First-principles data

Q: What does r2SCAN+D3(BJ)-ATM give for a neutral W vacancy (site 2 of 2) in TaW2MoSe8 (Cm) (24-atom cell, from the pure elements)?
A: The formation energy E_f is 3.58 eV.

Q: What does HSE06 give for a neutral Zn vacancy (site 1 of 2) in MgCdZnO3 (P2/m) (24-atom cell, from the pure elements) (remark: doubtful: it includes the strain energy of another functional's geometry)?
A: The formation energy E_f is 5.37 eV.

Task: estimate the SevenNet-l3i5+D3(BJ) (machine-learned potential) result for a neutral As-on-Al antisite in In3AlAs4 (I-42m) (40-atom cell, from the pure elements).
Answer: formation energy E_f 1.73 eV

Q: What does TM give for a neutral Se-on-Sn antisite (site 3 of 3) in TaSn3S2Se6 (#156) (48-atom simulation cell, with respect to the elemental phases) (remark: doubtful: it includes the strain energy of another functional's geometry)?
A: The formation energy E_f is 2.16 eV.

Task: estimate the rev-vdW-DF2 result for a neutral Sr vacancy (15-fold site) in Sr3Zn3Al (P-1) (28-atom cell, from the pure elements) (remark: doubtful: it includes the strain energy of another functional's geometry).
Answer: formation energy E_f 2.10 eV

Q: What does PBEsol give for a neutral N vacancy in CsCdN3O6 (#146) (33-atom simulation cell, with respect to the elemental phases)?
A: The formation energy E_f is 1.54 eV.

Q: What does r2SCAN give for a neutral Si vacancy (site 7 of 7) in Ge3Si7C2 (#156) (48-atom simulation cell, with respect to the elemental phases)?
A: The formation energy E_f is 2.99 eV.

Q: What does r2SCAN give for a neutral vanadium-on-Li antisite (site 5 of 5) in beta-lithium hexafluorovanadate(III) (60-atom simulation cell, with respect to the elemental phases)?
A: The formation energy E_f is 1.82 eV.

Q: What does HSE06 give for a neutral O vacancy (site 2 of 3) in Sr2Zn3O5 (#71) (50-atom simulation cell, with respect to the elemental phases) (remark: doubtful: it includes the strain energy of another functional's geometry)?
A: The formation energy E_f is 4.22 eV.

Q: What does r2SCAN+D3(BJ)-ATM give for a neutral P vacancy in SrAuP (I-4m2) (30-atom cell, from the pure elements) (remark: doubtful: it includes the strain energy of another functional's geometry)?
A: The formation energy E_f is 1.79 eV.

Task: estimate the r2SCAN result for a neutral F interstitial in ferroelectric LiNbO3 (R3c) (40-atom cell, from the pure elements).
Answer: formation energy E_f 0.25 eV

Task: estimate the optB88-vdW result for a neutral Ga interstitial in In3Ga5P8 (#8) (48-atom simulation cell, with respect to the elemental phases) (remark: doubtful: it includes the strain energy of another functional's geometry).
Answer: formation energy E_f 3.44 eV